Calculated properties

## CsGa3S5 (P21/c, monoclinic), at 600 K
r2SCAN+rVV10 results
phonon frequency below which 50% of the heat is carried for a grain size of 100 nm: 30 1/cm
phonon frequency below which 90% of the heat is carried for a grain size of 100 nm: 146 1/cm

## CaMg5Bi4 (P-3m1, trigonal)
r2SCAN+rVV10 results
mean phonon frequency ⟨ω⟩ for Ca atoms: 142 1/cm
mean phonon frequency ⟨ω⟩ for Mg atoms: 192 1/cm
mean phonon frequency ⟨ω⟩ for Bi atoms: 71 1/cm

## AgHg2BS4 (Pmn21)
r2SCAN meta-GGA results
c_v at 298 K: 0.269 J g⁻¹ K⁻¹

## ZnSc2S4 (Fd-3m, cubic), at 300 K
r2SCAN meta-GGA results
κ_L: 9.0 W m-1 K-1
isotopically pure lattice thermal conductivity: 9.1 W m-1 K-1
lattice thermal conductivity κ_L for 100 nm grains: 4.2 W m-1 K-1
lattice component of thermal diffusivity: 5.0 mm²/s
volumetric specific heat at constant volume: 1.81 MJ/(m³ K)
anharmonic phonon line width in % of frequency (heat-capacity-weighted average): 1.5

## Ba2OSe (P4/nmm, tetragonal)
HSE06 hybrid DFT results
ε_∞: 4.39
refr. index: 2.10
refractive index anisotropy (Δn): 0.043
reflectivity below the band gap: 0.125
electronic polarizability α_e: 14.7 Å³ per formula unit

## lanthanum zirconate (C2/m, monoclinic)
r2SCAN meta-GGA results
minimum Zr–O interatomic distance: 1.98 Å
minimum La–O interatomic distance: 2.35 Å

## alpha-Sr2VO4 (I4/mmm, tetragonal), Sr 3d5/2
r2SCAN+U results
electron binding energy with the valence band edge E_v taken as zero: 133.14 eV

## BaI2·2H2O (C2/c, monoclinic)
r2SCAN meta-GGA results
u_rms(H) along a at 298 K: 0.213 Å
r.m.s. amplitude of vibration of hydrogen parallel to the b axis at 298 K: 0.213 Å
rms thermal displacement of H atoms parallel to c at 298 K: 0.233 Å
u_rms(I) along a at 298 K: 0.143 Å
r.m.s. amplitude of vibration of iodine parallel to the b axis at 298 K: 0.146 Å
rms thermal displacement of I atoms parallel to c at 298 K: 0.164 Å

## Ca2AlGeP (P21/m), at 600 K
r2SCAN meta-GGA results
third-order force as a percentage of the second-order force for classical thermal displacements: 28
percent 4-phonon contribution to τ⁻¹ of heat-carrying phonons: 25
percentage of lattice thermal conductivity from wave-like tunnelling: 25

## Zn2BeO3 (Imm2, orthorhombic)
r2SCAN meta-GGA results
calculated direct gap E_g^dir: 2.32 eV

## zinc hydroxyphosphate (Pnnm, orthorhombic)
r2SCAN meta-GGA results
powder SHG coefficient: 0.00 pm/V
maximum SHG coefficient d for parallel pump and harmonic polarizations: 0.00 pm/V

## Ga4As3P (P-43m, cubic)
r2SCAN meta-GGA results
orientation-averaged linear expansion coefficient α(300 K): 6.3 10⁻⁶/K
mean CLTE, 300 K to 1000 K: 6.9 10⁻⁶/K
α_L (full QHA, 300 K): 6.4 10⁻⁶/K
average Gruneisen parameter at room temperature: 0.82
thermal pressure slope α_V·K_T at room temperature: 1.4 MPa/K
zero-point volume expansion: 0.40 % of volume